We ran transition-state theory on HSE06-D3(BJ)//r²SCAN+rVV10 on the reaction [C6H5N]H* + ZrCp(NMe2)3 → [C6H5N]Zr(C5H5)(NMe2)2* + HNMe2 (ZrCp(NMe2)3 = (cyclopentadienyl)tris(dimethylamido)zirconium) at a full inhibitor layer of aniline (bound by aniline + OH* → C6H6N* + H2O; 4.2 per nm²) on amorphous HfO2 with 6.7 OH/nm² (lateral cell area 1.19 nm², under 10 Pa of gas) (remark: not checked against measurements; from a constrained structure, not a true saddle; one patch of a glass that a learned potential made; the final products' energy is unknown; with estimated vibrations) and found that its common logarithm of the net per-site reaction rate in s⁻¹ at 150 °C, competition from other reactions ignored is -40.8, its common logarithm of the net per-site reaction rate in s⁻¹ at 250 °C, competition from other reactions ignored is -34.0 and its common logarithm of the net per-site reaction rate in s⁻¹ at 350 °C, competition from other reactions ignored is -29.4.